Calculations on O on P's site next to Te on P's site in zinc-blende GaP (F-43m) (charge +1, spin 1/2, about C1 symmetry, nucleus: Te with 4 Ga at 2.63 to 2.67 Å, part of the defect, 4.43 Å from the atom with the most spin) with PBEsol on HSE06 geometries (remark: this charge is never the stable one; the isotropic part lacks core polarization; in a test radical the isotropic part was over 25% off the all-electron value) yield a ¹²⁵Te isotropic hyperfine coupling constant A_iso of 3.71 MHz and an anisotropic ¹²⁵Te hyperfine constant b (A∥ = a + 2b) of -9.99 MHz.
With hybrid DFT (HSE06), we obtain for the Bi-Te pair (Bi_Si–Te_Si) in silicon-I (charge 0, spin 1/2, about C3v symmetry, nucleus: Te with 3 Si at 2.57 to 2.58 Å and 1 Bi at 3.21 Å, part of the defect, 2.57 Å from the atom with the most spin) (remark: probably depends on the cell's size; the isotropic part lacks core polarization; in a test radical the isotropic part was over 25% off the all-electron value) a ¹²⁵Te isotropic hyperfine coupling constant A_iso of -2006 MHz and an anisotropic ¹²⁵Te hyperfine constant b (A∥ = a + 2b) of -53.8 MHz.